According to r2SCAN meta-GGA, CaRuB in P-6m2 has a Ru 4d orbital occupancy per atom of 7.6, a ruthenium 4d band centre (filled states only, Fermi level at zero) of -2.28 eV, a B 2p orbital occupancy per atom of 2.5 and a boron 2p band centre (filled states only, Fermi level at zero) of -3.07 eV.
At the r2SCAN meta-GGA level, Ca2Au3Ga5 in Cmc21 shows an Au 5d orbital occupancy per atom of 9.6, a gold 5d band centre (filled states only, Fermi level at zero) of -5.25 eV, a Ga 4s orbital occupancy per atom of 1.3, a gallium 4s band centre (filled states only, Fermi level at zero) of -6.25 eV, a Ga 4p orbital occupancy per atom of 2.4 and a gallium 4p band centre (filled states only, Fermi level at zero) of -3.19 eV.
At the r2SCAN meta-GGA level, Sc3Cu2In4 in C2/m shows an In 5p orbital occupancy per atom of 2.5 and an indium 5p band centre (filled states only, Fermi level at zero) of -2.81 eV.
According to r2SCAN+rVV10, CuInNpSe3 in Cmcm has a Np 5f orbital occupancy per atom of 4.0, a barycentre of the filled part of the Np 5f band referenced to the valence band edge E_v of -1.21 eV, a Se 4p orbital occupancy per atom of 4.5 and a barycentre of the filled part of the Se 4p band referenced to the valence band edge E_v of -2.96 eV.
At the r2SCAN+rVV10 level, Cs5PaS5 in C2 shows a Cs 5p orbital occupancy per atom of 6.0, a barycentre of the filled part of the Cs 5p band referenced to the valence band edge E_v of -8.13 eV, a Pa 6d orbital occupancy per atom of 2.8, a Pa 5f orbital occupancy per atom of 1.6, a barycentre of the filled part of the Pa 5f band referenced to the valence band edge E_v of -0.73 eV and a S 3p orbital occupancy per atom of 4.9.
At the r2SCAN+rVV10 level, Rb5PtAs2 in P63/mmc shows a Rb 4p orbital occupancy per atom of 6.0, a rubidium 4p band centre (filled states only, Fermi level at zero) of -12.79 eV, a Pt 5d orbital occupancy per atom of 9.2, a platinum 5d band centre (filled states only, Fermi level at zero) of -2.51 eV, an As 4s orbital occupancy per atom of 1.8 and an arsenic 4s band centre (filled states only, Fermi level at zero) of -9.97 eV.
At the r2SCAN+rVV10 level, Ba2Sc2Bi2As in I4/mmm shows a Ba 5p orbital occupancy per atom of 6.0, a barium 5p band centre (filled states only, Fermi level at zero) of -14.76 eV, a Sc 3d orbital occupancy per atom of 1.8, a scandium 3d band centre (filled states only, Fermi level at zero) of -2.64 eV, a Bi 6s orbital occupancy per atom of 1.8 and a bismuth 6s band centre (filled states only, Fermi level at zero) of -11.07 eV.
At the r2SCAN meta-GGA level, LaAg2Si2 in I4/mmm shows a La 5d orbital occupancy per atom of 2.2, a lanthanum 5d band centre (filled states only, Fermi level at zero) of -2.67 eV, a La 4f orbital occupancy per atom of 0.2, a lanthanum 4f band centre (filled states only, Fermi level at zero) of -1.89 eV, an Ag 4d orbital occupancy per atom of 9.7 and a silver 4d band centre (filled states only, Fermi level at zero) of -5.49 eV.
According to r2SCAN meta-GGA, LaAu2In4 in Pnma has a La 5d orbital occupancy per atom of 2.3, a lanthanum 5d band centre (filled states only, Fermi level at zero) of -2.61 eV, a La 4f orbital occupancy per atom of 0.2, a lanthanum 4f band centre (filled states only, Fermi level at zero) of -1.49 eV, an Au 5d orbital occupancy per atom of 9.5 and a gold 5d band centre (filled states only, Fermi level at zero) of -5.23 eV.
According to r2SCAN meta-GGA, Rh4ZnAl3 in I4/mmm has a Rh 4d orbital occupancy per atom of 8.6, a rhodium 4d band centre (filled states only, Fermi level at zero) of -2.95 eV, a Zn 3d orbital occupancy per atom of 10, a zinc 3d band centre (filled states only, Fermi level at zero) of -7.30 eV, an Al 3p orbital occupancy per atom of 2.1 and an aluminum 3p band centre (filled states only, Fermi level at zero) of -4.34 eV.
According to r2SCAN meta-GGA, LaNbAsO in P4/nmm has an As 4s orbital occupancy per atom of 1.6, an arsenic 4s band centre (filled states only, Fermi level at zero) of -10.83 eV, an As 4p orbital occupancy per atom of 3.7, an arsenic 4p band centre (filled states only, Fermi level at zero) of -2.84 eV, an O 2p orbital occupancy per atom of 4.7 and an oxygen 2p band centre (filled states only, Fermi level at zero) of -3.60 eV.
At the r2SCAN meta-GGA level, AgSbOSe in P21 shows an O 2p orbital occupancy per atom of 5.0, a barycentre of the filled part of the O 2p band referenced to the valence band edge E_v of -4.60 eV, a Se 4p orbital occupancy per atom of 4.7 and a barycentre of the filled part of the Se 4p band referenced to the valence band edge E_v of -2.49 eV.
According to r2SCAN meta-GGA, DyPt2Ge2 in P4/nmm has a Dy 5d orbital occupancy per atom of 2.1, a dysprosium 5d band centre (filled states only, Fermi level at zero) of -2.86 eV, a Pt 5d orbital occupancy per atom of 9.0, a platinum 5d band centre (filled states only, Fermi level at zero) of -4.19 eV, a Ge 4s orbital occupancy per atom of 1.4 and a germanium 4s band centre (filled states only, Fermi level at zero) of -9.63 eV.
According to r2SCAN meta-GGA, Ag14AuGa in Amm2 has a Ga 4p orbital occupancy per atom of 2.7 and a gallium 4p band centre (filled states only, Fermi level at zero) of -3.46 eV.
At the r2SCAN meta-GGA level, ZrTi2NiPd3As4 in Pm shows a Zr 4d orbital occupancy per atom of 3.1, a zirconium 4d band centre (filled states only, Fermi level at zero) of -3.06 eV, a Ti 3d orbital occupancy per atom of 2.9, a titanium 3d band centre (filled states only, Fermi level at zero) of -2.21 eV, a Ni 3d orbital occupancy per atom of 8.9 and a nickel 3d band centre (filled states only, Fermi level at zero) of -2.10 eV.
At the r2SCAN+U level, CrWMoO6 in P-31c shows an O 2p orbital occupancy per atom of 4.9 and a barycentre of the filled part of the O 2p band referenced to the valence band edge E_v of -4.27 eV.
At the r2SCAN+U+rVV10 level, alpha-VO(HPO4)·2H2O shows an O 2p orbital occupancy per atom of 5.0 and a barycentre of the filled part of the O 2p band referenced to the valence band edge E_v of -4.39 eV.
At the r2SCAN meta-GGA level, CaAuGa2 in Cmcm shows an Au 5d orbital occupancy per atom of 9.6, a gold 5d band centre (filled states only, Fermi level at zero) of -5.18 eV, a Ga 4s orbital occupancy per atom of 1.3, a gallium 4s band centre (filled states only, Fermi level at zero) of -6.43 eV, a Ga 4p orbital occupancy per atom of 2.5 and a gallium 4p band centre (filled states only, Fermi level at zero) of -2.99 eV.
According to r2SCAN meta-GGA, Pb2MgWO6 in Fm-3m has a Pb 6s orbital occupancy per atom of 1.9, a barycentre of the filled part of the Pb 6s band referenced to the valence band edge E_v of -5.74 eV, a Pb 6p orbital occupancy per atom of 0.8, a barycentre of the filled part of the Pb 6p band referenced to the valence band edge E_v of -3.29 eV, a W 5d orbital occupancy per atom of 3.0 and a barycentre of the filled part of the W 5d band referenced to the valence band edge E_v of -4.47 eV.
According to r2SCAN meta-GGA, BiOTeSe2 in P4/nmm has a Bi 6s orbital occupancy per atom of 1.9, a bismuth 6s band centre (filled states only, Fermi level at zero) of -10.39 eV, a Bi 6p orbital occupancy per atom of 1.5, a bismuth 6p band centre (filled states only, Fermi level at zero) of -4.81 eV, an O 2p orbital occupancy per atom of 5.0 and an oxygen 2p band centre (filled states only, Fermi level at zero) of -4.31 eV.
At the r2SCAN meta-GGA level, Mg3ReH7 in P63/mmc shows a Re 5d orbital occupancy per atom of 7.1, a barycentre of the filled part of the Re 5d band referenced to the valence band edge E_v of -1.51 eV, a H 1s orbital occupancy per atom of 1.4 and a barycentre of the filled part of the H 1s band referenced to the valence band edge E_v of -4.06 eV.
At the r2SCAN meta-GGA level, Nb9Te8 in P1 shows a Nb 4d orbital occupancy per atom of 4.3, a niobium 4d band centre (filled states only, Fermi level at zero) of -2.28 eV, a Te 5s orbital occupancy per atom of 1.7, a tellurium 5s band centre (filled states only, Fermi level at zero) of -12.08 eV, a Te 5p orbital occupancy per atom of 4.2 and a tellurium 5p band centre (filled states only, Fermi level at zero) of -3.80 eV.
At the r2SCAN meta-GGA level, Li4Y3USe8 in R-3m shows an Y 4d orbital occupancy per atom of 1.8, a U 6d orbital occupancy per atom of 2.0, a U 5f orbital occupancy per atom of 3.2, a barycentre of the filled part of the U 5f band referenced to the valence band edge E_v of -0.21 eV, a Se 4p orbital occupancy per atom of 4.8 and a barycentre of the filled part of the Se 4p band referenced to the valence band edge E_v of -3.59 eV.
At the r2SCAN meta-GGA level, Cr2MnFe in Pmmm shows a Cr 3d orbital occupancy per atom of 5.1, a chromium 3d band centre (filled states only, Fermi level at zero) of -2.64 eV, a Mn 3d orbital occupancy per atom of 5.7, a manganese 3d band centre (filled states only, Fermi level at zero) of -3.08 eV, a Fe 3d orbital occupancy per atom of 6.9 and an iron 3d band centre (filled states only, Fermi level at zero) of -2.11 eV.
According to r2SCAN meta-GGA, BaCa(BO3)F in Cm has a Ba 5p orbital occupancy per atom of 5.9, a barycentre of the filled part of the Ba 5p band referenced to the valence band edge E_v of -11.03 eV, a B 2p orbital occupancy per atom of 1.1, a barycentre of the filled part of the B 2p band referenced to the valence band edge E_v of -3.90 eV, an O 2p orbital occupancy per atom of 5.2 and a barycentre of the filled part of the O 2p band referenced to the valence band edge E_v of -2.29 eV.
At the r2SCAN meta-GGA level, Y4Ag2GaAl in R-3m shows an Y 4d orbital occupancy per atom of 2.0, an yttrium 4d band centre (filled states only, Fermi level at zero) of -2.04 eV, an Ag 4d orbital occupancy per atom of 9.7, a silver 4d band centre (filled states only, Fermi level at zero) of -5.23 eV, a Ga 4s orbital occupancy per atom of 1.2 and a gallium 4s band centre (filled states only, Fermi level at zero) of -6.31 eV.
At the r2SCAN+rVV10 level, K2MgHgI6 in P1 shows a K 3p orbital occupancy per atom of 6.0, a barycentre of the filled part of the K 3p band referenced to the valence band edge E_v of -12.84 eV, a Hg 5d orbital occupancy per atom of 10, a barycentre of the filled part of the Hg 5d band referenced to the valence band edge E_v of -6.04 eV, an I 5p orbital occupancy per atom of 5.6 and a barycentre of the filled part of the I 5p band referenced to the valence band edge E_v of -1.19 eV.
At the r2SCAN+U level, SrNi2Fe(PO4)3 in Imma shows a Ni 3d orbital occupancy per atom of 8.2, a barycentre of the filled part of the Ni 3d band referenced to the valence band edge E_v of -2.40 eV, a Fe 3d orbital occupancy per atom of 5.6, a barycentre of the filled part of the Fe 3d band referenced to the valence band edge E_v of -6.01 eV, a P 3p orbital occupancy per atom of 1.0 and a barycentre of the filled part of the P 3p band referenced to the valence band edge E_v of -5.43 eV.
At the r2SCAN+U level, Mg2TaMoO6 in P21/m shows a Ta 5d orbital occupancy per atom of 2.4, a barycentre of the filled part of the Ta 5d band referenced to the valence band edge E_v of -5.56 eV, a Mo 4d orbital occupancy per atom of 4.1, a barycentre of the filled part of the Mo 4d band referenced to the valence band edge E_v of -2.68 eV, an O 2p orbital occupancy per atom of 5.1 and a barycentre of the filled part of the O 2p band referenced to the valence band edge E_v of -4.01 eV.
At the r2SCAN meta-GGA level, Sr2Au3GaSn4 in P-4m2 shows an Au 5d orbital occupancy per atom of 9.7, a gold 5d band centre (filled states only, Fermi level at zero) of -5.05 eV, a Ga 4s orbital occupancy per atom of 1.3, a gallium 4s band centre (filled states only, Fermi level at zero) of -6.36 eV, a Ga 4p orbital occupancy per atom of 2.2 and a gallium 4p band centre (filled states only, Fermi level at zero) of -3.86 eV.
According to r2SCAN+U, Cs2TlCoF6 in Immm has a Cs 5p orbital occupancy per atom of 5.9, a barycentre of the filled part of the Cs 5p band referenced to the valence band edge E_v of -6.43 eV, a Tl 6s orbital occupancy per atom of 1.8, a barycentre of the filled part of the Tl 6s band referenced to the valence band edge E_v of -2.24 eV, a Tl 6p orbital occupancy per atom of 0.4 and a barycentre of the filled part of the Tl 6p band referenced to the valence band edge E_v of -4.35 eV.
According to r2SCAN meta-GGA, AgBi2F11 in Ibam has an Ag 4d orbital occupancy per atom of 9.6, a silver 4d band centre (filled states only, Fermi level at zero) of -0.75 eV, a Bi 6s orbital occupancy per atom of 1.1, a bismuth 6s band centre (filled states only, Fermi level at zero) of -9.44 eV, a Bi 6p orbital occupancy per atom of 0.8 and a bismuth 6p band centre (filled states only, Fermi level at zero) of -5.09 eV.